First-principles data

HSE03 predicts that AlZnIr2 in P4/mmm, No. 123 has a bulk elastic modulus of 237 GPa.

DFT-r2SCAN predicts that Mg3ZnO4 in P-6m2 (at 3 GPa) has a ΔV/V_0 of -1.956 %.

DFT-r2SCAN predicts that Sn4SiGe3 in P3m1 has a cell parameter a of 4.300 Å, a lattice parameter c of 14.16 Å, a crystallographic density D_x of 5.279 g/cm^3 and an average nearest-neighbor distance of 2.587 Å.

DFT-PBEsol gives Ni5GeSi in P4/mmm a calculated energy gap of 0.00 eV.